DFT results

Crystal, Symmetry, System, Method, Work function Φ [eV]
(112) RhTa surface, P4/mmm, -, PBEsol, 4.03
(01-14) NiTi3Zn2 surface, P-3m1, -, r2SCAN+rVV10, 3.86
TbNb2Al4, I4/mmm, (301) surface, r2SCAN, 3.83
(001) BNiTa4 surface, P4/nbm, spin-unpolarized, r2SCAN, 4.61
(100) AlPd4Sb surface, Pnma, -, r2SCAN, 4.39
(111) Ca5Ga2N4 surface, Cmce, -, r2SCAN, 2.37
A15 Mo3Ge, Pm-3n, (211) surface, r2SCAN, 4.24
(0001) B2Pd7Sr3 surface, R-3m, -, r2SCAN, 2.35